LaNaO6Se2 (#14) was studied in HSE06, where its computed min. direct gap equals 5.08 eV and its computed energy gap including spin-orbit interaction equals 5.04 eV.